{"compound": "Sc2GaAlN4", "space_group": "P3m1", "system": "(11-20) surface, 5.0 Å film", "method": "DFT (PBE)", "electron affinity [eV]": 2.37}
{"compound": "polar orthorhombic hafnium oxide(100)", "space_group": "Pca2_1", "system": "7.8 Å film", "method": "HSE06@PBE", "electron affinity [eV]": 2.53, "observed": "HfO2 (phase not stated): electron affinity = 2.5 eV"}
{"compound": "Mg3ZnO4(010)", "space_group": "C2/m", "system": "7.5 Å film", "method": "PBEsol+D3(BJ)", "electron affinity [eV]": 2.91}
{"compound": "R-niobium pentoxide(110)", "system": "7.3 Å film", "method": "DFT (PBEsol)", "electron affinity [eV]": 4.06, "observed": "Nb2O5 (phase not stated): electron affinity = 4.33 eV"}
{"compound": "B3Al2As5(100)", "space_group": "C2", "system": "8.2 Å film", "method": "DFT (r2SCAN)", "electron affinity [eV]": 3.90}
{"compound": "HInO2", "space_group": "Pmn21", "system": "(100) surface, 10.0 Å film", "method": "HSE06@PBE", "electron affinity [eV]": 4.77}
{"compound": "Sn2SeS3", "space_group": "P-3m1", "system": "two-dimensional crystal, 2 layers", "method": "PBE+D3(BJ)", "electron affinity [eV]": 5.25}
{"compound": "MgZnO2(11-20)", "space_group": "P3m1", "system": "9.9 Å film", "method": "HSE06@PBE", "electron affinity [eV]": 3.51}